r2SCAN on HSE06 geometries predicts that F_{i}-Zn_{Ga} in GaN (charge -1, spin 1/2, about Cs symmetry, nucleus: N with 4 Ga at 1.94 to 1.96 Å, 2.76 Å from the atom with the most spin) has a CQ(¹⁴N) of 0.19 MHz and a site spin magnetisation (Voronoi-cell integration) of 0.079 electrons.
r2SCAN on HSE06 geometries predicts that Sc_{Al}-Ca_{Al} in AlN (charge +1, spin 1, about Cs symmetry, nucleus: N with 4 Al at 1.86 to 1.91 Å, 2.79 Å from the atom with the most spin, mean of 2 alike) has a CQ(¹⁴N) of -0.12 MHz and a site spin magnetisation (Voronoi-cell integration) of 0.068 electrons.
r2SCAN on HSE06 geometries predicts that N_{O}-Hf_{La} in hexagonal La2O3 (space group P-3m1, No. 164) (charge +1, spin 1/2, on the O site with 6 La at a mean 2.73 Å, about C1 symmetry, nucleus: N with 1 Hf at 2.32 Å, 1 O at 2.63 Å and 5 La at 2.65 to 3.28 Å, part of the defect and with the most spin) (remark: this charge is never the stable one) has a CQ(¹⁴N) of 5.52 MHz and a site spin magnetisation (Voronoi-cell integration) of 0.835 electrons.
r2SCAN on HSE06 geometries gives Y_{Zr}-N_{O} in tetragonal ZrSiO4 (space group I41/amd, No. 141) (charge 0, spin 1, about Cs symmetry, nucleus: N with 1 Si at 1.78 Å, 1 Zr at 2.26 Å and 1 Y at 2.69 Å, part of the defect and with the most spin) a CQ(¹⁴N) of -5.12 MHz and a site spin magnetisation (Voronoi-cell integration) of 1.638 electrons.
r2SCAN on HSE06 geometries predicts that Be on B's site next to Si on B's site in h-BN (space group P63/mmc) (at the measured lattice, charge -1, spin 1/2, about C1 symmetry, nucleus: N with 3 B at 1.44 to 1.45 Å, 3.78 Å from the atom with the most spin) (remark: this charge is never the stable one) has a CQ(¹⁴N) of -0.06 MHz and a site spin magnetisation (Voronoi-cell integration) of 0.011 electrons.
r2SCAN on HSE06 geometries gives Os on Si's site in beta-Si3N4 (space group P63/m) (charge +2, spin 1, about Cs symmetry, nucleus: N with 2 Si at 1.80 Å and 1 Os at 1.89 Å, 1.89 Å from the atom with the most spin) (remark: the ground state is unsure) a CQ(¹⁴N) of 1.50 MHz and a site spin magnetisation (Voronoi-cell integration) of 0.251 electrons.
r2SCAN on HSE06 geometries gives N_{C}-Mg_{C} in diamond (C) (charge +1, spin 1, about C3v symmetry, nucleus: N with 3 C at 1.49 Å and 1 Mg at 1.80 Å, part of the defect, 3.02 Å from the atom with the most spin) a CQ(¹⁴N) of -7.04 MHz and a site spin magnetisation (Voronoi-cell integration) of 0.001 electrons.
r2SCAN on HSE06 geometries predicts that V_{P}-N_{P} in GaP (charge 0, spin 1/2, about C1 symmetry, nucleus: N with 4 Ga at 2.03 to 2.06 Å, part of the defect, 2.06 Å from the atom with the most spin) (remark: this charge is never the stable one) has a CQ(¹⁴N) of -0.41 MHz and a site spin magnetisation (Voronoi-cell integration) of 0.078 electrons.
r2SCAN on HSE06 geometries gives N_{O}-Cu_{Zn} in ZnO (charge -1, spin 1/2, about C3v symmetry, nucleus: N with 1 Cu at 1.87 Å and 3 Zn at 1.92 Å, part of the defect, 1.87 Å from the atom with the most spin) a CQ(¹⁴N) of 1.55 MHz and a site spin magnetisation (Voronoi-cell integration) of 0.234 electrons.
r2SCAN on HSE06 geometries predicts that N on O's site next to W on Hf's site in HfZrO4 (space group Pc) (polar orthorhombic phase, Hf and Zr in alternate (001) planes, charge 0, spin 1/2, on the O site with 2 Hf and 1 Zr at a mean 2.11 Å, about C1 symmetry, nucleus: N with 1 W at 1.77 Å, 1 Hf at 2.26 Å and 1 Zr at 2.33 Å, part of the defect, 1.77 Å from the atom with the most spin) has a CQ(¹⁴N) of -1.83 MHz and a site spin magnetisation (Voronoi-cell integration) of -0.041 electrons.